Computed values

When C<sub>14</sub>H<sub>13</sub>ClCuN<sub>2</sub>O<sub>6</sub> in P-1 is calculated with r²SCAN+rVV10, the Cl quadrupolar coupling constant C<sub>Q</sub> (absolute value) is 27.3 MHz and the position of the highest-frequency peak in the chlorine NQR spectrum is 13.7 MHz.